DFT results

SrLaRh in R-3m / r2SCAN+rVV10 / formation energy per atom: -0.4 eV/atom
Sr3V0.5Mn1.5O7 in I4/mmm, No. 139, randomly mixed alloy / r2SCAN+U / formation energy per atom: -2.7 eV/atom
Se6 Sn2 Ti1 in C2/m, No. 12 / r2SCAN+rVV10 / formation energy per atom: -0.7 eV/atom
(InxLa1−x)2O3 (x = 0.625) in Ia-3, No. 206, randomly mixed alloy / DFT-r2SCAN / formation energy per atom: -2.5 eV/atom